First-principles data

AlNaSe₂ [No. 5] (under uniaxial strain of -2.4% in the [010] direction) was studied in SCAN, where its theoretical smallest direct gap equals 3.325 eV. stannite SnHgCu₂Se₄ was studied in HSE06 hybrid DFT, where its theoretical smallest direct gap equals 0.342 eV. As measured, SnHgCu2Se4 (I-42m) has a band gap of 0.17 eV (tetragonal). Ga₄C₂SSe [No. 82] (using the Al₄C₂SSe cell parameters) was studied in HSE06 hybrid DFT, where its theoretical smallest direct gap equals 2.195 eV. Within SCAN0, Na₃TeF [No. 221] (under uniaxial strain of +3.6% in the [111] direction) is found to have a theoretical smallest direct gap of 4.419 eV.